First-principles data

MS0 run on TaNb3W4 (space group I4mm) finished: V/N = 17 Å³/atom
optB86b-vdW run on BaNiAuP (space group P4/nmm) (remark: doubtful: it includes the strain energy of another functional's geometry) finished: ΔH_f = -0.7 eV/atom
PET-OMAD-S (machine-learned potential) run on Nb6W (space group C2/m, monoclinic) finished: isotropic shear modulus μ (Hill approximation) = 31.74 GPa, E_Hill = 89.37 GPa, max. Γ phonon freq. (computed cell) = 210.4 1/cm, Poisson's ratio (Voigt–Reuss–Hill average) = 0.408, aggregate compressional wave velocity V_P = 4.480 km s⁻¹, polycrystalline transverse sound velocity = 1.765 km s⁻¹
DFT (r2SCAN) run on BaPdInGa (11-20) surface (space group R3m, rhombohedral), 6.7 Å slab finished: E_vac − E_F = 3.0 eV